{"formula": "α-cristobalite SiO2(101) with 4.9 single silanols per nm²", "case": "adsorbed product of the step O-SiHCl2* + NH3 → O-SiHCl(NH2)* + HCl (earlier: SiHCl3 binds at O-H and loses Cl as HCl), coverage 0.61 per nm²", "xc": "r2SCAN on r2SCAN+rVV10 geometries", "remark": "the product may have lower forms", "vacuum-level shift upon adsorption (vs. the adsorbate-free surface) [eV]": -0.32}